Within r²SCAN+rVV10, tetragonal protactinium diantimonide (P4/nmm, no. 129) is found to have a Fermi-level density of states g(EF) in the presence of SOC of 1.02 per eV per atom.
Conduction-band electrons in triclinic ScNH3Br3 (P-1, no. 2) was studied in r²SCAN with spin–orbit coupling (remark: The electrons are so heavy that they may hop rather than move in bands, which the calculation assumes), where its thermoelectric power at 600 K and a carrier density of 1e+18 cm⁻³ equals -758 uV/K, its thermoelectric power at 600 K and a carrier density of 1e+19 cm⁻³ equals -560 uV/K, its thermoelectric power at 600 K and a carrier density of 1e+20 cm⁻³ equals -361 uV/K and its thermoelectric power at 600 K and a carrier density of 1e+21 cm⁻³ equals -163 uV/K.